Calculated properties

At the r2SCAN level, Zr3Ru5Si2 [P4/mbm] shows a CIELAB lightness L* of 78, a redness (a*) of 1, a b* value of 0.00 and a C*ab of 1.
According to r2SCAN, AgIn17Ga11 [Cm, #8] has an enthalpy of formation of 0.05 eV per atom.
According to r2SCAN, Y3FeAl3Ge2 [P-62m, #189] has a minimum iron–aluminum bond distance d_min of 2.61 Å, a minimum aluminum–germanium bond distance d_min of 2.78 Å and a minimum yttrium–iron bond distance d_min of 2.85 Å.
At the r2SCAN level, NdRh2B2C [I4/mmm, #139] shows a second-order elastic constant C11 of 284 GPa, a second-order elastic constant C12 of 186 GPa, a second-order elastic constant C13 of 152 GPa, a second-order elastic constant C33 of 312 GPa, a second-order elastic constant C44 of 42.3 GPa and a second-order elastic constant C66 of 148 GPa.